Calculated properties

With PBE0-D3(BJ), we obtain for gaseous Cu(triaz) (triaz: 1,3-diisopropyltriazenido) a Cu-L bond length (L bound through N) of 2.017 angstrom, an intrinsic atomic orbital charge on the central Cu of 0.51 e and a net atomic charge of the central copper atom by Bader partitioning of 0.54 e.
With ωB97X-D3(BJ), we obtain for the product complex of the gas-phase silylation Cu(Me-amd) + Si2H6 → Cu(SiH3) + SiH3N(C(CH3)(NCH3))(CH3) (singlet; Me-amd: N,N'-dimethylacetamidinate) a Cu–N distance (bond broken in the reaction) of 1.97 angstrom, a Mayer bond order of the Cu–N bond broken in the reaction of 0.50, a breaking Si–Si bond length of 4.23 angstrom, a Mayer index for the Si–Si bond that undergoes scission of 0.00, a r_Cu–Si (bond formed during the reaction) of 2.28 angstrom and a MBO of the Cu–Si bond that forms in the reaction of 0.98.